First-principles data

r2SCAN+rVV10 gives rhombohedral H1 Pt2 (R3m) a net magnetic moment of 0.0 μB/atom.
r2SCAN+rVV10 predicts that rhombohedral Cr1 Na1 Se2 (R-3m) has a mean electron effective mass of 0.54 m_e.